DFT results

| compound | symmetry | system | theory | remark | result |
|---|---|---|---|---|---|
| CaLa2Zn | P4mm | - | SCAN | - | density of states within about 0.2 eV of the Fermi energy 1.157 states/eV per atom; mean carrier speed at the Fermi energy 2.830 10⁵ m/s |
| Ti$_{3}$GaC | Pm$\bar{3}$m, no. 221 | - | DFT-LDA | - | density of states within about 0.2 eV of the Fermi energy 0.627 states/eV per atom |
| W$_{5}$Mo$_{3}$ | Pm, no. 6 | - | SG4 | - | density of states within about 0.2 eV of the Fermi energy 0.449 states/eV per atom |
| BaSrGa2 | P4/mmm | - | rSCAN | - | density of states within about 0.2 eV of the Fermi energy 0.557 states/eV per atom; mean carrier speed at the Fermi energy 5.890 10⁵ m/s |
| WNbGe2Si2 | Cm | - | BEEF-vdW | - | density of states within about 0.2 eV of the Fermi energy 0.274 states/eV per atom |
| Nb$_{2}$V$_{3}$Fe | R$\bar{3}$m, no. 166 | -1.5% biaxial strain in the (0001) plane | DFT-LDA | - | density of states within about 0.2 eV of the Fermi energy 1.006 states/eV per atom |
| CaPtPb$_{2}$O$_{6}$ | Cmmm, no. 65 | +3% uniaxial strain along [100] | HSE | doubtful: the average over energy may be far from the value at the Fermi level itself, and can even change the other way | density of states within about 0.2 eV of the Fermi energy 0.071 states/eV per atom |
| MnRh2Ga | Fm-3m | - | DFT-LDA | - | density of states within about 0.2 eV of the Fermi energy 0.588 states/eV per atom; mean carrier speed at the Fermi energy 2.141 10⁵ m/s; near-E$_{F}$ spin polarization 89.12 %; max. atomic spin moment m$_{s}$ 3.206 μB |
| Cr$_{2}$Co | Fd$\bar{3}$m, no. 227 | -1.5% biaxial strain in the (111) plane, other dimensions held | mBEEF | doubtful: the average over energy may be far from the value at the Fermi level itself, and can even change the other way | density of states within about 0.2 eV of the Fermi energy 0.835 states/eV per atom |
| Ca$_{3}$Zn$_{2}$Ga | P4/mmm, no. 123 | -1% biaxial strain in the (100) plane | DFT-LDA | - | density of states within about 0.2 eV of the Fermi energy 0.543 states/eV per atom |
| AgInGa | Ima2, no. 46 | - | r²SCAN | - | density of states within about 0.2 eV of the Fermi energy 0.368 states/eV per atom; free-carrier plasma energy averaged over all directions 7.609 eV; ⟨ρλ⟩ (orientational average) 9.933 10⁻¹⁶ Ω m² |
| SnGe3C2 | Cm | at 8 GPa | mBEEF | - | density of states within about 0.2 eV of the Fermi energy 0.254 states/eV per atom |